First-principles data

crystal, space group, system, functional, result
Ta2Se, P4/nmm, uniaxial strain ε = -0.8% along [110], r²SCAN+rVV10, density of states within about 0.2 eV of the Fermi level 0.612 states/eV per atom
In2NAs, P-4m2, -, r2SCAN, density of states within about 0.2 eV of the Fermi level 0.136 states/eV per atom
HfSnS2Te2, P3m1, -, LDA+SOC, density of states within about 0.2 eV of the Fermi level 0.219 states/eV per atom
ordered SnSSe0.5Te0.5, P3m1, "[1-100] axis strained by +1%, remaining dimensions unchanged", rVV10, "density of states within about 0.2 eV of the Fermi level 0.272 states/eV per atom; energy relative to the unstrained cell 0.574 meV/atom; uniaxial stress, positive in tension 0.766 GPa"